Simulation summary

Calculations on the (100) face of SnMgBaAs2 (Cmc21, #36) (d_slab = 4.5 Å) with GGA-PBEsol yield an electron affinity (EA) of 2.20 eV. Calculations on the (010) surface of Pd5Au4Ag2 (P-1) (14.5 Å film) with HSE06 yield a D(E) averaged from about 0.2 eV below to about 0.2 eV above EF of 0.270 states/eV per atom. With HSE06, we obtain for the (100) face of NbTl2CsTe4 (I-42m, #121) (d_slab = 8.2 Å) an E_surf of 0.11 J m-2. Calculations on Ir3ZrB4 (P63/m, #176) with BEEF-vdW yield a D(E) averaged from about 0.4 eV below to about 0.4 eV above EF of 0.272 states/eV per atom. Calculations on the (010) surface of NaHgSe (C2/m) (10.7 Å film) with r2SCAN+SOC (remark: doubtful: it includes the strain energy of another functional's geometry) yield an E_surf of 0.23 J m-2. With HSE12s, we obtain for Ir incorporated on the Ru sublattice (14-fold site) in Ru3Nb2Ca (P4/mmm, #123) (1/12 substitution) a D(E) averaged from about 0.4 eV below to about 0.4 eV above EF of 0.549 states/eV per atom. Calculations on the (100) surface of TiNi3 (I4/mmm) (3.5 Å film) with TM (remark: doubtful: it includes the strain energy of another functional's geometry) yield an E_surf of 2.96 J m-2. With MS0, we obtain for the (10-10) face of Mo5Ta (P-3m1, #164) (d_slab = 15.5 Å) (remark: doubtful: it includes the strain energy of another functional's geometry) an E_surf of 3.27 J m-2. With PET-OMat-S (machine-learned potential), we obtain for Bi incorporated on the Se sublattice in ZnMgSeTe (R3m, #160) (1/16 substitution) an energy of substitution of 3.06 eV. Calculations on the (101) face of Co2CaAs2 (I4/mmm, #139) (d_slab = 11.0 Å) with PET-OMat-S (machine-learned potential) yield an E_surf of 0.88 J m-2. With HSE06, we obtain for Zn4Rh4MgLi3 (Cm, #8) (remark: doubtful: it includes the strain energy of another functional's geometry) a formation energy per atom of -0.38 eV/atom. Calculations on a neutral In vacancy in CoIn2O4 (Fd-3m) (28-atom cell) with r2SCAN+rVV10 yield a net magnetic moment of the simulation cell (spin only) of 15 μ_B and a maximum local spin moment of 2.862 μ_B. Calculations on Ca2SnTe3 (P-3m1) with PET-OMat-S (machine-learned potential) yield a bulk modulus B0 of 37 GPa. With r²SCAN, we obtain for Ni6Pd (R-3m, #166) a magnetic moment of 0.69 μB per atom. With HSE06, we obtain for the (101) face of Sn4AuCo (P4/mmm, #123) (d_slab = 11.1 Å) (remark: doubtful: it includes the strain energy of another functional's geometry) an E_surf of 0.50 J m-2. Calculations on WTi5 (Cmmm, #65) with r2SCAN+SOC yield a formation energy per atom of 0.05 eV/atom. With HISS+SOC, we obtain for the (010) face of Mo3Nb2Ta (Cmmm, #65) (d_slab = 9.2 Å) (remark: doubtful: it includes the strain energy of another functional's geometry) an E_surf of 2.83 J m-2. Calculations on the (100) surface of Ge5Si3C2 (Imm2) (3.6 Å film) with r²SCAN yield a D(E) averaged from about 0.2 eV below to about 0.2 eV above EF of 0.172 states/eV per atom. With GGA-PBEsol, we obtain for the (10-11) surface of Pd4Ag (R-3m) (4.8 Å film) a workfunction of 5.15 eV. With LDA (VWN), we obtain for TiGaO3 (R3c) a D(E) averaged from about 0.4 eV below to about 0.4 eV above EF of 0.605 states/eV per atom, a spin polarization around the Fermi energy of 79.40 % and a maximum local spin moment of 0.770 μ_B. Calculations on the (010) face of Zn2BeS3 (Imm2, #44) (d_slab = 5.5 Å) with HSE06 yield an electron affinity (EA) of 2.84 eV. With r2SCAN+D3(BJ), we obtain for the (0001) face of Ga3Ag3Mg (R-3, #148) (d_slab = 10.4 Å) (remark: doubtful) a D(E) averaged from about 0.2 eV below to about 0.2 eV above EF of 0.311 states/eV per atom. With r²SCAN, we obtain for Rh8MoTa (Cmmm, #65) an average bond length from Ta to its 12 closest atoms of 2.732 Å. With MACE-MPA-0 (machine-learned potential), we obtain for GaIn4As3Sb2 (R3m, #160) a Hill-averaged shear modulus GH of 19.22 GPa, an isotropic Young's modulus in the Voigt–Reuss–Hill (VRH) scheme of 50.63 GPa, an elastic constant C11 of 77.39 GPa, an elastic constant C12 of 33.19 GPa, an elastic constant C13 of 27.82 GPa and an elastic constant C33 of 82.58 GPa.